Simulation summary

Q: What does r²SCAN give for LiCuO₂ in C2/m, no. 12?
A: The √⟨u_a²⟩ of O at 298 K is 0.108 Å, the b-axis RMS displacement of O at 298 K is 0.071 Å and the root-mean-square displacement of oxygen along the c axis at 298 K is 0.080 Å.